The reaction HfCl4 → HfCl3* + Cl* at a full inhibitor layer of pinacolborane (bound by HBpin + H* → BC6H12O2* + H2; 3.3 per nm²), less one molecule per cell, on amorphous HfO2 with 6.7 OH per nm² (1.19 nm² cell, gas at 10 Pa) was studied in transition-state theory on rev-vdW-DF2//r2SCAN+rVV10 (remark: not checked against measurements; from a constrained structure, not a true saddle; one patch of a glass that a learned potential made; the top may be a constrained point on the way into the layer; with estimated vibrations), where its log10 of the first-order rate constant for reaction of the adsorbed species, in s⁻¹, at 250 °C equals 10.6.